Calculated properties

crystal, symmetry, case, functional, average isomer shift relative to CaSnO3 or SnO2 [mm/s]
Nd3Ni2Sn7, Cmmm, 119Sn Mössbauer spectrum, DFT-r2SCAN, 2.05
La2Pt3InSn4, "P-4m2, #115", 119Sn Mössbauer spectrum, DFT-r2SCAN, 1.66